First-principles data

Compound	Symmetry	Method	Density [g/cm³]
Bi2 Mn1 O6 Ti1	R3, #146	r2SCAN+U	7.77